DFT-HSE06 run on N on Ge's site with added H near the interface of pseudomorphic Si0.5Ge0.5 on Si(001), 3.1 Å into the Si0.5Ge0.5 from interface 1 (remark: one site in one model; this method missed its lab check) finished: isotropic 73Ge hyperfine splitting constant of the atom bearing the most spin density, in the -1 charge state = -233.8 MHz